PBE predicts that NbN on nitride planes Al·Al·Al·Al·Al·Ga on GaN at +0% strain, In in channel plane 2 (remark: planes in order from the GaN) has a sheet density of 16.5 10¹²/cm², a mean barrier height of 1.60 eV, a least buckling of a nitride plane of 0.58 Å, a depth of the electron gas of 3.83 Å and a subband splitting of 0.809 eV.